Calculated properties

Formula & Space group & Case & Method & Remark & Surface energy [J/m²] & experimental value \\
\hline
Cd2Nb2O7 & I-42d & (112) surface & r2SCAN meta-GGA & may be polar & 1.13 & - \\
CsTaWN4(0001) surface & P-3m1, no. 164 & - & r2SCAN+rVV10 & - & 0.19 & - \\
Bi2O3(100) surface & P21212, no. 18 & - & r2SCAN meta-GGA & perhaps lowered by a distortion & 0.42 & - \\
CuMg3AlTe5(130) surface & P1, no. 1 & - & r2SCAN+rVV10 & - & 0.53 & - \\
Ag4PbMg13In2Te20(100) surface & I-4, no. 82 & - & r2SCAN+rVV10 & - & 0.59 & - \\
TaPt2 & Pnma & (013) surface & r2SCAN meta-GGA & - & 2.37 & - \\
Ag13Cu4Te3I15 & Pmm2 & (021) surface & r2SCAN+rVV10 & - & 0.22 & - \\
CaIrZn(010) surface & Cmcm, no. 63 & - & r2SCAN meta-GGA & - & 1.16 & - \\
Pb2TiOF6(101) surface & P1, no. 1 & - & r2SCAN meta-GGA & - & 0.38 & - \\
Bi2Ti2O7(010) surface & Cc, no. 9 & - & r2SCAN meta-GGA & perhaps lowered by a distortion & 0.94 & - \\
YSF(111) surface & P213, no. 198 & - & r2SCAN+rVV10 & - & 0.92 & - \\
SrCuGa(110) surface & P213, no. 198 & - & r2SCAN meta-GGA & - & 0.86 & - \\
HgZnSn2P4(100) surface & I-42m, no. 121 & - & r2SCAN meta-GGA & - & 0.66 & - \\
MnCr2O5(110) surface & Cmcm, no. 63 & - & r2SCAN+rVV10 & - & 1.25 & - \\
Li5Ag3Sn4O12(001) surface & C2/m, no. 12 & - & r2SCAN+rVV10 & may be polar & 2.09 & - \\
Ti2VO6(110) surface & P42/mnm, no. 136 & - & r2SCAN+U+rVV10 & - & 1.02 & - \\
RbTaO3 & Pm-3m & (100) surface & r2SCAN meta-GGA & - & 0.63 & - \\
Fe4Pd4B & I4/mmm & (103) surface & r2SCAN meta-GGA & perhaps lowered by a distortion & 1.67 & - \\
RaLa3Ga4(001) surface & Pmmn, no. 59 & - & r2SCAN+rVV10 & - & 0.25 & - \\
PdSn4(10-11) surface & P3121, no. 152 & - & r2SCAN meta-GGA & - & 0.45 & - \\
TaHg2Ga(212) surface & P4/mmm, no. 123 & - & r2SCAN meta-GGA & - & 0.62 & - \\
anatase-type ZrO2(213) surface & - & - & r2SCAN meta-GGA & - & 1.22 & ZrO2 (monoclinic, P21/c): mean surface energy = 3.4 J/m² (surface enthalpy, anhydrous surface, averaged over facets, calorimetry on nanoparticles) \\
CdBeS2(210) surface & Pna21, no. 33 & - & r2SCAN+rVV10 & - & 0.63 & - \\
C15 LaNi2(210) surface & Fd-3m, no. 227 & non-spin-polarized & r2SCAN meta-GGA & - & 1.13 & - \\